Calculated properties

| Formula | Space group | Functional | Remark | Energy of mixing from GeSi2N4 and HfSi2N4 in the Pm structure [meV/atom] |
|---|---|---|---|---|
| HfGeSi4N8 | Pm | MACE-MPA-0+D3(BJ) (machine-learned potential) | doubtful: the cell and its end members may not have kept one structure | 20.98 |